Calculated properties

formula  space group  system  method  remark  substitution energy [eV]
In5GaAs6  P3m1  N substituting for As (site 6 of 6), 1 in 18  r²SCAN+D3(BJ)-ATM  -  1.19
BiAgF₄  No. 109  Sn dopant on a Bi site (Sn_Bi), 1 of 4 replaced  AM05  doubtful: it includes the strain energy of another functional's geometry  0.53
Ba2ScRuO6  Fm-3m  Eu substituting for Ba, 1 in 6  MACE-MPA-0 (machine-learned potential)  not the ground state  -0.07
permingeatite (Cu₃SbSe₄)  -  Ca dopant on a Sb site (Ca_Sb), 1 of 4 replaced  HSE06  -  -1.01
Mo3ReS6Te2  P1  Cl substituting for S (site 6 of 6), 1 in 12  HSE06+D3(BJ)  doubtful: it includes the strain energy of another functional's geometry  0.93
Sc2Ni5Cu5  Pmmm  Hf substituting for Sc (next to 10 Cu and 8 Ni), 1 in 4  r2SCAN  -  0.38
Cu2CrS4  -  Au substituting for Cu in a sheet, 1 in 8  r²SCAN+rVV10  -  1.24
As₂Se₃ (arsenic selenide)  -  Br dopant on a Se site (Br_Se) (3-fold site) in a sheet, 1 of 27 replaced  PBEsol+D3  doubtful: it includes the strain energy of another functional's geometry  0.60